At the LAK on r2SCAN geometries level, an O atom (bonded to 1 In, 1 Ga and 1 Zn; 3.97 Å from the defect) at interstitial H (charge -1; as a hydroxyl; nearest metals Ga at 2.3 Å, Zn at 2.6 Å, Ga at 2.7 Å, Ga at 3.0 Å and In at 3.6 Å) in InGaZnO<sub>4</sub> in a low-density amorphous state at 5.24 g/cm³ (remark: such values missed their lab check; a learned potential made the glass; metals trap two of the electrons, and in HSE06 such forms are almost never as stable as charge +1) shows a C_Q(¹⁷O) of 4.76 MHz.